Q: What does M08-HX give for SnSc6Te10 [R-3m]?
A: The calculated E_g is 2.69 eV.

Q: What does B1WC give for AsCl₃ [R3̄] (at p = 3 GPa)?
A: The calculated E_g is 4.50 eV.

Task: estimate the LDA result for ZnMg₂S₃ [P3m1].
Answer: E_form -1.30 eV/atom

Q: What does PBEsol give for Mn₃Co₅Pt₂ [P3m1] (remark: doubtful)?
A: The density is 12.36 g/cm^3, the mean distance to the closest neighbouring atom is 2.442 Å, the cell parameter a is 2.564 Å, the c lattice constant is 20.05 Å and the mean bond length between the Pt site and its 12 nearest neighbours is 2.598 Å.

Q: What does SevenNet-l3i5 (machine-learned potential) give for Li₂YScTe₄ [Imma]?
A: The speed of sound (shear waves, polycrystal) is 1.757 km s⁻¹ and the Debye temperature derived from elastic moduli is 194.0 K.

Q: What does GFN1-xTB (tight binding) give for InGaP₂ [P3m1] (-1.5% biaxial strain parallel to (0001))?
A: The V/N is 23.7 Å³/atom.

Q: What does SevenNet-l3i5+D3(BJ) (machine-learned potential) give for chlorothiazide (C₇H₆ClN₃O₄S₂) [P1]?
A: The E_form is -0.37 eV/atom.

Q: What does r²SCAN give for Ru6Cu2IrCo6 [Cm] (+1.6% uniaxial strain along [001], other dimensions held) (remark: not the ground state; doubtful: two programs disagree under PBEsol)?
A: The total magnetic moment per atom is 1.15 μB per atom.

Q: What does r²SCAN give for SiSe [P6₃mc] (remark: doubtful: the gap is so narrow that the bands may be crossed or inverted)?
A: The calculated E_g is 0.11 eV.

Task: estimate the r²SCAN result for Au₂HgSnSSe₃ [Cm].
Answer: V/N 27.1 Å³/atom

Task: estimate the r²SCAN result for SrCoSb [P6₃/mmc] (remark: doubtful: the run may have ended in a false, metastable or unconverged electronic or spin state).
Answer: electronic density of states near the Fermi level (within about 0.2 eV) 1.097 states/eV per atom, arithmetic mean of the Voigt and Reuss shear moduli 28.28 GPa, modulus of elasticity (Hill average) 73.87 GPa, elastic constant C11 124.7 GPa, elastic constant C12 74.46 GPa and elastic constant C13 32.55 GPa

Task: estimate the r²SCAN result for BaMgZn₂ [R3m] (+1% strain applied along the [0001] axis).
Answer: electronic density of states near the Fermi level (within about 0.2 eV) 0.701 states/eV per atom, average v_F 4.169 10⁵ m/s, strain energy 0.422 meV/atom and σ_uniaxial (tensile > 0) 0.457 GPa

Task: estimate the r²SCAN result for Fe₅RhPt₂ [I4/mmm] (+2% biaxial (001) strain at constant perpendicular cell length).
Answer: electronic density of states near the Fermi level (within about 0.2 eV) 0.839 states/eV per atom, spin polarisation in the vicinity of the Fermi level -67.32 % and maximum atom-resolved spin moment 3.123 μB

Task: estimate the HSE06 result for Zr₂FeSi₂ [C2/m].
Answer: bulk modulus K 171 GPa

Task: estimate the SevenNet-l3i5 (machine-learned potential) result for Ru₃CoPtNi [P4mm].
Answer: V/N 13.4 Å³/atom

Task: estimate the PBEsol result for MgTe2O5 [C2/c].
Answer: mean bond length between the Mg site and its 6 nearest neighbours 2.115 Å

Task: estimate the r²SCAN result for MgNiO₂ [P4/mmm].
Answer: total magnetic moment per atom 0.50 μB per atom

Q: What does r²SCAN give for GaBi [P2/m]?
A: The electronic density of states near the Fermi level (within about 0.2 eV) is 0.464 states/eV per atom and the average v_F is 10.19 10⁵ m/s.

Task: estimate the MACE-MPA-0 (machine-learned potential) result for Ru₂In₃Pb [Pmma].
Answer: bulk modulus K 87 GPa

Q: What does HSE03 give for CFN [Imm2]?
A: The calculated E_g (direct) is 7.536 eV and the reciprocal of the direction-averaged inverse hole effective mass is 4.513 m0.

Q: What does PBEsol give for Ag₃In₄Sn [P4mm] (at the lattice parameters of Ni₃In₄Sn) (remark: doubtful)?
A: The electronic density of states near the Fermi level (within about 0.2 eV) is 0.318 states/eV per atom.

Task: estimate the HSE06 result for Nb₃V₂W₃ [Immm].
Answer: E_form -0.02 eV/atom

Task: estimate the PET-OMat-S (machine-learned potential) result for Ni₃Bi [I4/mmm].
Answer: elastic constant C44 40.15 GPa, ν (Hill average) 0.387, polycrystalline P-wave velocity 4.082 km s⁻¹, speed of sound (shear waves, polycrystal) 1.752 km s⁻¹ and Debye temperature derived from elastic moduli 244.8 K

Task: estimate the N12 result for CaMgSc8Cd2Zn4 [P2/m].
Answer: electronic density of states near the Fermi level (within about 0.4 eV) 1.065 states/eV per atom

Q: What does PBEsol give for Au₆Ag₅ [Immm]?
A: The E_form is 0.00 eV/atom.

Task: estimate the r²SCAN result for RuPtNi₃Al₅ [P4mm].
Answer: cell parameter a 2.957 Å, c lattice constant 14.41 Å, density 8.001 g/cm^3 and mean distance to the closest neighbouring atom 2.519 Å

Task: estimate the SevenNet-0 (machine-learned potential) result for Ag2ZnGeS2Se2 [Fmm2] (remark: without LO-TO splitting).
Answer: maximum zone-center phonon frequency (no LO-TO splitting) 309 cm⁻¹

Q: What does r²SCAN give for Ta [Fd3̄m]?
A: The electronic density of states near the Fermi level (within about 0.2 eV) is 1.050 states/eV per atom, the arithmetic mean of the Voigt and Reuss shear moduli is 59.30 GPa, the modulus of elasticity (Hill average) is 162.1 GPa, the elastic constant C11 is 291.8 GPa, the elastic constant C12 is 158.9 GPa and the elastic constant C44 is 54.96 GPa.
In the lab, Ta (Im-3m) shows a shear modulus of 68.9 GPa and a Young's modulus of 186 GPa (wire).

Task: estimate the r²SCAN result for Pb₃HgTe₄ [P4/mmm] (at p = 8 GPa) (remark: doubtful: the average over energy may be far from the value at the Fermi level itself, and can even change the other way).
Answer: electronic density of states near the Fermi level (within about 0.2 eV) 0.252 states/eV per atom

Q: What does r²SCAN give for Lu₄CuIn₃ [P4/mmm] (+0.8% biaxial strain parallel to (001))?
A: The V/N is 23.5 Å³/atom.

Q: What does PBEsol give for 9R-BaRuO₃ [R3̄m] (+2% biaxial strain parallel to (0001))?
A: The electronic density of states near the Fermi level (within about 0.4 eV) is 0.611 states/eV per atom, the strain energy is 6.751 meV/atom and the half-trace of the in-plane stress tensor (compression negative) is 4.190 GPa.

Task: estimate the PET-MAD-S 1.6 (machine-learned potential) result for SnGe₂Si₃N₈ [Cc].
Answer: V/N 12.0 Å³/atom